compound & system & theory & remark & result \\
\hline
short-circuited Mo(110)/Pca2_1-Hf$_{0.5}$Zr$_{0.5}$O$_{2}$(001)/Mo(110) heterostructure & 8 cation planes thick, ordered alloy, bcc Mo strained to fit the film, abrupt single-domain model, polarization counted from cubic fluorite, with Pt in place of the metal of the electrode's first plane at its top interface, at the bottom electrode & PBEsol on r2SCAN+rVV10 geometries & the same calculation in r2SCAN+rVV10 missed its lab check; an electrode reconstructed; includes any change in the interface's bonding & change in electron Schottky barrier height on polarization reversal (P away from minus toward the electrode) 0.32 eV \\
4H-silicon carbide & F$_{C}$-Si$_{C}$ pair, 4H polytype, charge 0, spin 1/2, on the quasi-cubic site of C and the quasi-cubic site of C, about C1 symmetry, nucleus: C with 4 Si at 1.86 to 1.91 Å, 1.86 Å from the atom with the most spin & DD-PBE0 on HSE06 geometries & - & ¹³C Fermi contact term a 40.7 MHz; anisotropic ¹³C HFC A$_{aniso}$ (A∥ = A$_{iso}$ + 2A_aniso) 4.30 MHz; local spin population from Voronoi analysis 0.062 electrons \\
monolayer α-In$_{2}$Se$_{3}$-type AlGaTe$_{3}$ whose planes run Te, Al, Te, Ga, Te from the bottom & relaxation started from the polar configuration with the tetrahedral metal site below the octahedral one & PBEsol & not checked against measurements; the polar form is unstable; another form is lower than the polar one & lattice constant 4.075 Å \\
reaction Ni(PF$_{3}$)$_{4}$* → Ni(PF$_{3}$)$_{3}$* + PF$_{3}$* on Al/Ni-terminated NiAl(110) precovered with 7.3 CH$_{3}$ per nm² & surface cell area 1.64 nm² & rev-vdW-DF2 & - & r(Ni···P) of the scissile bond in the transition structure 3.34 Å; modulus of the imaginary harmonic frequency of the transition structure on a rigid slab 39 cm^-1; net Bader charge of the adsorbate at the transition state -0.12 e; ZPE correction to the forward barrier -0.06 eV \\
(10-10) face of beta-Si$_{3}$N$_{4}$, initially unpassivated, after 0.8 N per square nanometer are each substituted with 3 Br & 1.32 nm² surface cell & rev-vdW-DF2//r2SCAN+rVV10 & a rebuilt layer, which a real surface needn't reach & ΔV$_{vac}$ relative to the unmodified surface, referenced to the bulk-like potential in the slab interior -0.14 eV \\
amorphous In-Ga-Zn oxide (In:Ga:Zn = 2:1:1) & O atom (bonded to 1 In and 2 Ga; 3.25 Å from the defect) at an O vacancy with one H 2.1 Å away (charge -1; as H on metal; the missing O was bonded to 2 In and 1 Ga; the metals nearest to the vacant site are Ga at 1.5 Å, In at 1.7 Å, In at 2.3 Å, Ga at 3.8 Å and In at 3.9 Å) & r2SCAN & not checked against measurements; a learned potential made the glass; metals trap two of the electrons, and in HSE06 such forms are almost never as stable as charge +1; without the cell's charged background, about 0.2 eV higher per unit of positive charge; with the core hole its sign may differ & O 1s XPS binding energy shift (initial-state approximation) referenced to the mean of all O sites in the defect-free film -0.44 eV; initial-state O 1s core-level binding energy shift relative to the same atom in the defect-free structure -0.11 eV \\
TiN/o-ZrO$_{2}$/TiN stack in short circuit ((001)-oriented Pca2_1 film, Ti-terminated (111) electrodes) & 8 cation planes thick, rock-salt TiN strained to fit the film, abrupt single-domain model, polarization counted from cubic fluorite, with 1/2 O removed and 1/2 F added for each outermost cation at its top interface, at the top electrode & TASK on r2SCAN+rVV10 geometries & the same calculation in r2SCAN+rVV10 missed its lab check; a band edge is near the Fermi level in r2SCAN+rVV10, so carriers may spill into the film; electrons in the film probably pin an interface's barrier; includes any change in the interface's bonding & change in electron Schottky barrier height on polarization reversal (P away from minus toward the electrode) 0.12 eV \\
wurtzite aluminum nitride & Li$_{Al}$-S$_{N}$ pair, charge-state-specific ground-state geometry & DD-r2SCAN & not checked against measurements & algebraically smallest eigenvalue of P$_{ij}$, the elastic dipole tensor, in the 0 charge state (positive if the crystal expands) 13.4 eV; median of the three elastic dipole tensor eigenvalues for the defect with charge 0 (positive when the crystal tends to expand) 20.4 eV; highest principal component of the elastic dipole tensor, P$_{max}$ (charge state 0, positive for expansion of the host) 20.4 eV \\
elementary step CH$_{3}$C(CH$_{3}$)N* + * → CH$_{3}$CCH$_{3}$* + N* on Ni$_{2}$Al$_{3}$(10-11) with Al termination & - & harmonic transition-state theory on RPBE//rev-vdW-DF2 & - & decadic logarithm of the forward rate coefficient in s⁻¹ at 200 °C 6.6; decadic logarithm of the forward rate coefficient in s⁻¹ at 300 °C 7.9; decadic logarithm of the forward rate coefficient in s⁻¹ at 400 °C 8.9; 300 °C reverse rate constant per site at unit coverages, log10(k/s⁻¹) -0.8 \\
hydroxylated monoclinic HfO$_{2}$(-111) with terminal and bridging OH densities of 2.3 and 2.3 nm⁻² respectively & band of the bend of OH bonded to Hf and Mo (mixed with the Hf-O stretch of OH bonded to Hf and Mo; the lower in wavenumber of 2 such; one mode per cell) at the reacting site after the step O-MoF5* + H2O → O-MoF4(OH)* + HF (earlier: MoF6 binds at O-H and loses F as HF), cell area 1.3 nm² & rev-vdW-DF2 & not checked against measurements; other bonds also changed, which the equation doesn't show; the product may have lower forms; less sure, as it couples to atoms that were held & IR band intensity per simulation cell (electric field along the surface normal) 0.1 km/mol \\
anatase (titania) & vanadium on the Ti site, net magnetization 1 μB (q = +2), 0 μB (q = +1) & DD-r2SCAN & the same atoms are lower as another defect; the host also self-traps holes; from an extrapolated curve; such barriers missed their lab check, and real ones can be far lower & classical hole capture barrier at charge +1 from the configuration coordinate diagram 0.03 eV; Marcus-theory energy barrier to hole capture, initial charge +1 0.04 eV \\
Mn_6 on clean MgO(100) & without surface reaction & HSE06+D3(BJ)//r2SCAN+rVV10 & the same calculation in r2SCAN+rVV10 missed its lab check & energy change on going from the flat-lying to the heaped or upright form 0.28 eV \\